First-principles data

Formula; Space group; Case; Method; Near-Fermi-level density of states (DOS, window half-width ≈ 0.4 eV) [states/eV per atom]
tetragonal SrLa2Bi9; P4/mmm; -; EV93; 0.566
Ca3Mg2Al; P2/m; neutral Mg vacancy (next to 8 Ca and 6 Mg), 48-atom cell; r2SCAN+D3(BJ)-ATM; 0.654
rhombohedral Y2Rh3Cu; R-3m; gold on the copper site, 25% Au substitution; PBEsol; 0.747
cubic TiNb3; Fm-3m; -; r2SCAN+SOC; 1.596
orthorhombic La2Ir3RhSi4; C222; -; HSE06; 0.273
rhombohedral Sc4PdCu2Ga; R-3m; -; HSE06; 0.526
BaNb4O6; P4/mmm; Sr substituting for Ba, 1 in 4; r2SCAN+SOC; 0.232
tetragonal Sc4BiSb2; I-42d; neutral scandium self-interstitial, 28 atoms per supercell; PBEsol; 0.958
rhombohedral Ca2Pt3Sn; R-3m; gold on the platinum site, substituted fraction x = 1/12; r2SCAN+rVV10; 0.421
rhombohedral LiSnS2; R-3m; neutral lithium-site vacancy, 28 atoms per supercell; r2SCAN; 0.344
tetragonal ZrTi2NbN4; P4mm; hafnium on the titanium site (site 1 of 2), substituted fraction x = 1/8; r2SCAN; 0.423
tetragonal Sc5SiTe4; I4/m; nickel on the silicon site, substituted fraction x = 1/4; PBEsol; 0.518